First-principles data

crystal; symmetry; case; theory; remark; result
a-Ga-Zn-O (Ga:Zn = 1:1) containing an O_i defect; -; site whose relaxed q = 0 state is a peroxy group, bonds in Å: first O to Ga 1.93 and Zn 2.02, second O to Zn 1.96 and 1.96; r2SCAN; "a learned potential made the glass; not checked against measurements, and a related check on crystals missed; a single hole may be bound too weakly; one site in one model; may include the glass's own relaxation"; "(0/-1) acceptor level below the conduction band 1.22 eV; (-1/-2) double acceptor level below the conduction band 1.19 eV; (0/-1) acceptor level above the valence band 0.68 eV; (-1/-2) double acceptor level above the valence band 0.70 eV"
Rh; Fm3̄m, #225; antimony diffusion by exchange with a vacancy, substitutional on the Rh site, paired with V_Rh; RPBE on r²SCAN geometries; not checked against measurements; "migration barrier in all three dimensions 1.80 eV; E_saddle,max (solute hops) − E_min (solute–vacancy pair) 0.80 eV; impurity–vacancy binding energy (positive if attractive) 0.45 eV"
hydroxylated m-HfO₂(1̄11) termination (per nm²: 2.3 terminal OH, 2.3 μ-OH, 2.3 H₂O); -; "surface Hf atom (bonded to 6 O, and to O of the adsorbate; 2.0 Å below the adsorbate-free surface's top heavy atom) beside intact adsorbed H2O, 0.76 nm⁻² coverage"; r²SCAN ΔSCF on r²SCAN+rVV10 geometries; "its lab check passed, but had no case like this; less sure for a transition metal in a compound"; "Hf 4f7/2 BE shift from the substrate signal 0.26 eV; initial-state term of ΔEB(Hf 4f7/2) relative to the substrate line 0.10 eV; final-state contribution to the Hf 4f7/2 core-level shift relative to the substrate peak 0.16 eV"
(101) surface of α-cristobalite SiO₂ with a single-silanol density of 4.9 nm⁻²; -; "N atom (in C6H17N3Zr; bonded to 2 C and Zr; N-C 1.35 to 1.46 Å, N-Zr 2.10 Å) of the adsorbed product of the step O-Zr(NMe2)3* + H → O-Zr(NMe2)2(NMeCH2)* + H2 (earlier: Zr(NMe2)4 binds at O-H and loses NMe2 as HNMe2), 0.61 nm⁻² coverage"; PBEsol ΔSCF on r²SCAN+rVV10 geometries; "its lab check passed, but had no case like this; the product may have lower forms"; BE(N 1s) relative to E_vac of the surface prior to adsorption (single-line experimental calibration) 403.73 eV
O vacancy near the interface of nitrided SiO2 on 4H-SiC(11-20); -; 2-coordinated site (all Si) in amorphous SiO₂, 5.3 Å away from interface 1; r2SCAN; "one site in one model; one charge is only metastable; the same calculation in HSE06 missed its lab check"; "trap energy ET − EV for the +2/+1 transition, with EV of 4H-SiC -0.46 eV; trap energy ET − EV for the +2/0 transition, with EV of 4H-SiC -0.87 eV; trap energy ET − EV for the +1/0 transition, with EV of 4H-SiC -1.28 eV"
bare W(110); -; "band of the C-C stretch of CH bonded to two C and W (mixed with the bend of CH bonded to two C and three W; the lower in wavenumber of 2 such; 2 modes per cell) at the reacting site after the step RuCp2 → Ru(C5H5)* + C5H5*, 1.1 nm² cell"; PBEsol; the product may have lower forms; mean bond distance of the stretching bonds 1.479 Å
In-Ga-O in the amorphous phase (In:Ga at. ratio 1:5); -; "Ga atom (bonded to 5 O; 3.92 Å from the defect) at interstitial H (charge +1; as a hydroxyl; nearest metals Ga at 2.3 Å, Ga at 2.6 Å, Ga at 2.8 Å, Ga at 2.8 Å and Ga at 2.8 Å)"; r2SCAN; "not checked against measurements; a learned potential made the glass; without the cell's charged background, about 0.2 eV higher per unit of positive charge; with the core hole its sign may differ"; "Ga 1s binding energy shift in the initial-state approximation, relative to the Ga mean in the pristine film 0.00 eV; change in the atom's initial-state Ga 1s binding energy on introducing the defect 0.09 eV"
θ-Al₂O₃; -; Hf_Al-Hf_Al, charge +1, spin 1/2, on the Al site with 6 O at a mean 1.93 Å and the Al site with 6 O at a mean 1.93 Å, about Cs symmetry, nucleus: O with 1 Al at 1.74 Å and 2 Hf at 2.07 Å, 2.07 Å from the atom with the most spin; PBEsol on HSE06 geometries; -; "Fermi contact hyperfine coupling a_iso of ¹⁷O 3.92 MHz; ¹⁷O anisotropic HFCC A_aniso (A∥ = A_iso + 2A_aniso) -7.71 MHz; ¹⁷O nuclear quadrupole coupling e²Qq/h -1.43 MHz; Voronoi atomic spin population ρ 0.087 electrons"
In-Ga-O in the amorphous phase (In:Ga at. ratio 3:1); -; O atom (bonded to 2 In and 1 Ga at 1.81 to 2.16 Å), sample 7, generated by quenching, no defect introduced; LAK on r²SCAN geometries; "such values missed their lab check; a learned potential made the glass"; ¹⁷O quadrupole coupling C_Q (eQV_zz/h) 5.24 MHz
Ti₂AlC; P6₃/mmc, #194; bound Ar–vacancy pair, with the vacancy on the Ti site,, Ar with 5 Ti and 7 Al neighbours, one Al moved onto an Ti site, vacancy formation included, Ar from Ar gas, removed Ti referenced to the pure element; r2SCAN; not checked against measurements; "solution energy E_sol excluding zero-point energy 6.53 eV; E_sol (with ZPE) 6.57 eV"
TiO₂; P4₂/mnm, #136; (001) cleavage, structure type: rutile, bulk interlayer distance at the cut: 1.48 Å, termination: Ti + O on each side; r2SCAN; -; "cohesive stress at a rigid separation of 1.05 Å 27.4 GPa; cohesive stress at a rigid separation of 1.4 Å 17.9 GPa; cohesive stress at a rigid separation of 1.9 Å 9.11 GPa; cohesive stress at a rigid separation of 2.6 Å 3.33 GPa; cohesive stress at a rigid separation of 3.6 Å 0.72 GPa"
a-In–Ga–Zn–O with cation ratio In:Ga:Zn = 2:1:3; -; "O atom (bonded to 4 Zn; 2.97 Å from the defect) at interstitial H (charge -1; as H on metal; nearest metals Zn at 1.7 Å, Zn at 1.7 Å, Zn at 2.5 Å, Zn at 2.7 Å and In at 3.0 Å)"; r2SCAN; "not checked against measurements; a learned potential made the glass; usually not the lowest form at this charge; includes a lasting rearrangement of the glass; without the cell's charged background, about 0.2 eV higher per unit of positive charge; with the core hole its sign may differ"; "O 1s binding energy shift in the initial-state approximation, relative to the O mean in the pristine film 0.05 eV; change in the atom's initial-state O 1s binding energy on introducing the defect 0.36 eV"
amorphous Zr₂Al₂O₇ with one added Ni atom; -; defect charge -1, EF at mid-gap, mean over cells (lowest-energy site in each); DD-PBE0 on r²SCAN geometries; "not checked against measurements; a learned potential made the glass; charge or spin leaves the guest in some cells"; solution energy with a gas-phase Ni atom as reference 0.31 eV
Al(acac)(CH₃)₂* → Al(CH₃)₂* + acac* on the Al/Ru-terminated RuAl(110) surface; -; acac: acetylacetonate; r²SCAN+rVV10//rev-vdW-DF2; "this method puts whole depositions too far uphill; the slab's lower magnetic state isn't used"; ΔE_rxn (species adsorbed separately) 0.58 eV
In-Zn-O in the amorphous phase (In:Zn at. ratio 1:3); -; "O atom (bonded to 3 In and 1 Zn; 3.72 Å from the defect) at an O vacancy (charge 0; the missing O was bonded to 1 In and 3 Zn; nearest metals In at 1.7 Å, Zn at 1.8 Å, Zn at 2.1 Å, Zn at 2.5 Å and In at 3.3 Å)"; HSE06 on r²SCAN geometries; "such values missed their lab check; a learned potential made the glass; it may ionize in a larger cell"; ¹⁷O quadrupole coupling C_Q (eQV_zz/h) -2.54 MHz
bare (001) surface of monoclinic ZrO₂; -; "etch step *OH + *OH → *O + H2O(g) (H2O forming from OH and a neighbouring OH; once the site has reacted with 2 HBr), surface unit cell of 1.07 nm²"; rev-vdW-DF2//r²SCAN+rVV10; "not checked against measurements; the product is barely a minimum; the surface is metastable, as it has a lower form"; product desorption energy 1.12 eV
w-AlN; -; Li_Al-Sc_Al, charge +1, spin 3/2, about Cs symmetry, nucleus: N with 3 Al at 1.91 to 1.94 Å and 1 Li at 2.11 Å, with the most spin; HSE06; -; integrated p spin density inside the atomic PAW sphere 0.480 electrons
bare tetragonal SrTiO3(001), TiO2-ended; -; ordered monolayer of the phosphonic acid C12H27O3P (R-PO(OH)2 → RPO3H* + H*, R = dodecyl, H* on a surface anion), 3.3 molecules/nm², 1 per cell; optB88-vdW on rev-vdW-DF2 geometries; not checked against measurements; per-molecule reaction energy ΔEr (from the uncoated surface and gaseous reactant, ΔEr < 0 favorable) -4.61 eV
an Al vacancy near the interface of Si3N4 on the polar faces of Al0.25Ga0.75N; -; 5.8 Å into the Al0.25Ga0.75N from interface 1, the metal face, (0001), of Al0.25Ga0.75N against Si3N4, at a site bonded to 4 N, Fermi level at the VBM of Al0.25Ga0.75N, against fcc Al; HSE06; "one site in one model; the defect moves or rebonds away from this site; a hybrid's energy for a metal is a doubtful reference; not checked against measurements"; "ΔEf, charge state +4 6.34 eV; ΔEf, charge state +3 6.44 eV; ΔEf, charge state +2 7.62 eV; ΔEf, charge state +1 8.65 eV"
Ga-Zn-O in the amorphous phase (Ga:Zn at. ratio 1:5); -; "Zn atom (bonded to 4 O; 2.86 Å from the defect) at interstitial H (charge -1; as H on metal; nearest metals Zn at 1.8 Å, Zn at 1.8 Å, Zn at 2.6 Å, Zn at 2.8 Å and Zn at 2.8 Å)"; LAK on r²SCAN geometries; "such values missed their lab check; a learned potential made the glass; usually not the lowest form at this charge"; C_Q (e²qQ/h) of ⁶⁷Zn -17.3 MHz
gas-phase protolysis MoHCp(CO)3 + CH3OH → MoH(CH3O)(CO)3 + CpH; -; -; ωB97X-D3(BJ); -; "entropy of reaction at 298 K and 1 bar 32.5 J/(mol K); ΔZPE of reaction -5.1 kJ mol⁻¹"
Hf₂Si₂O₅N₂ in the amorphous state; -; reaction Si-N + HBr → Si-Br + H-N of one molecule with one Si-N bond, at one 1.69 Å bond picked for a low transition state, with the attacked Si bonded to 3 O and 1 N, and the leaving N to 1 Si and 3 Hf at angles of 95°, 97° and 138° to the bond, in the product; r²SCAN+rVV10; "a learned potential made the glass; the molecule splits at another bond first; the attacked bond doesn't fully break"; "net charge on the attacked Si by Bader partitioning 3.12 e; leaving N Bader charge -1.82 e; partial charge (Bader) on the molecule's Br -0.69 e; net Bader charge on the transferring H 0.43 e"
In-Zn-O in the amorphous phase (In:Zn at. ratio 1:1); -; "In atom (bonded to 6 O; 3.44 Å from the defect) at interstitial H (charge +1; as a hydroxyl; nearest metals Zn at 2.5 Å, Zn at 2.5 Å, In at 2.6 Å, Zn at 2.9 Å and Zn at 2.9 Å)"; r2SCAN; "such values missed their lab check, which had only other elements; a learned potential made the glass"; "C_Q(¹¹⁵In) -181 MHz; asymmetry parameter η of the electric field gradient tensor 0.62"
zinc-blende ZnTe; -; B-for-Zn substitution, defect charge +1, concentration 1e20 cm⁻³, carrier-phonon scattering not included; PBEsol (partly with r²SCAN force constants) + T-matrix and Boltzmann transport; "the same calculation in r2SCAN missed its lab check on dopants that give free carriers; the defect's scattering is probably a little low"; "κL reduction at 300 K 23 %; added lattice thermal resistivity Δ(1/κL) at 300 K 14 m K/kW"
a-In–Ga–Zn–O with cation ratio In:Ga:Zn = 2:1:2; -; "Ga atom (bonded to 4 O; 3.47 Å from the defect) at interstitial H (charge +1; as a hydroxyl; nearest metals Zn at 2.5 Å, Ga at 2.5 Å, Zn at 2.5 Å, In at 2.7 Å and In at 2.7 Å)"; LAK on r²SCAN geometries; "such values missed their lab check; a learned potential made the glass; includes a lasting rearrangement of the glass"; C_Q(⁷¹Ga) 29.4 MHz
beta-Si₃N₄; -; Irᵢ, charge +1, spin 1, about S6 symmetry, nucleus: Si with 4 N at 1.72 to 1.76 Å, 3.47 Å from the atom with the most spin, mean of 6 alike; HSE06; the isotropic part lacks core polarization; "eigenvalue of A(²⁹Si) closest to zero 1.22 MHz; median-magnitude eigenvalue of A(²⁹Si) 1.98 MHz; ²⁹Si HF tensor principal value Aii (largest in magnitude) 2.29 MHz"
initially adsorbate-free GaAs(110) slab with Cl added at an areal density of 1.5 nm⁻²; -; recoil ejection of GaCl from the surface, 5.022 eV center-of-mass recoil of GaCl along the outward normal, with its Ga atom 1.79 Å below the highest atom and 3 Ga-As bonds to the substrate, cell area 1.35 nm², T = 0 K, one trajectory; r²SCAN molecular dynamics; -; "peak force opposing GaCl ejection 2.37 eV/Å; Δz(GaCl) at peak force 1.19 Å; angle of departure from the surface normal as the recoiling GaCl comes clear 61 °; translational kinetic energy of GaCl parallel to the surface at the moment of escape 0.23 eV; internal (rotational + vibrational) kinetic energy of the ejected GaCl as it comes clear 0.13 eV; lattice kinetic energy as the departing GaCl clears the slab 0.70 eV"
NiCl₂* dissociation to NiCl* and Cl* on the Ni/Si-terminated NiSi(111) surface at a preadsorbed Ni coverage of 7.8 nm⁻²; -; 1.16 nm² surface supercell; optB88-vdW//rev-vdW-DF2; "the same calculation in rev-vdW-DF2 missed its lab check on clean surfaces' barriers; the barrier may be too high, as the path starts above the reactants' lowest state; the saddle has no imaginary mode on a rigid slab"; "reverse reaction barrier with respect to separately adsorbed products 0.41 eV; transition-state energy referenced to the vapor-phase reactant -4.17 eV"
In-Zn-O in the amorphous phase (In:Zn at. ratio 1:2); -; "Zn atom (bonded to 4 O; 3.67 Å from the defect) at an O vacancy holding one H (charge +1; as H on metal; the missing O was bonded to 4 Zn; nearest metals Zn at 1.8 Å, Zn at 1.8 Å, Zn at 2.0 Å, Zn at 2.4 Å and Zn at 3.1 Å)"; r2SCAN; "not checked against measurements; a learned potential made the glass; without the cell's charged background, about 0.2 eV higher per unit of positive charge; with the core hole its sign may differ"; "Zn 1s binding energy shift in the initial-state approximation, relative to the Zn mean in the pristine film 0.08 eV; change in the atom's initial-state Zn 1s binding energy on introducing the defect 0.05 eV"
surface reaction of adsorbed Si₂H₆ with adsorbed F, giving adsorbed SiH₃SiH₂ and HF, on Si-terminated tetragonal WSi₂(112) carrying 14.5 pre-adsorbed F per nm²; -; 1.24 nm² surface supercell; harmonic transition-state theory on rev-vdW-DF2; "this method missed its lab check on clean surfaces' barriers; the surface itself rearranges; the layer rearranges into a lower form than its reference; the layer has a lower arrangement that the search missed; the layer rearranges into a higher form than its reference, and a lower one may exist; may include a further rebuilding of the surface"; "base-10 logarithm of the per-site forward rate constant in s⁻¹ at 200 °C and unit coverages -13.3; base-10 logarithm of the per-site forward rate constant in s⁻¹ at 300 °C and unit coverages -8.9; base-10 logarithm of the per-site forward rate constant in s⁻¹ at 400 °C and unit coverages -5.9"
Ga-Zn-O in the amorphous phase (Ga:Zn at. ratio 2:1); -; O atom (bonded to 3 Ga at 1.84 to 1.97 Å), sample 4, generated by quenching, no defect introduced; r²SCAN with semicore states; "such values missed their lab check; a learned potential made the glass"; ¹⁷O quadrupole coupling C_Q (eQV_zz/h) 4.65 MHz
clean Al(111); -; ordered monolayer of the phosphonic acid C11H23O3P (R-PO(OH)2 → RPO3H* + ½ H2, R = undec-10-enyl), 4.84 molecules/nm², 1 per cell; rev-vdW-DF2; "this kind of calculation missed its lab check; such tilts were far too large"; tilt angle of the tails relative to the surface normal 34 °